Calculated properties

compound & case & method & remark & solute segregation energy to the energetically preferred site from a substitutional site in bulk NiAl (negative if bound) [eV] \\
\hline
P substituting for Ni at the Σ3 (112)[1-10] symmetric tilt grain boundary in CsCl-type NiAl & one solute atom per 0.80 nm² & r2SCAN & not checked against measurements & -0.80 \\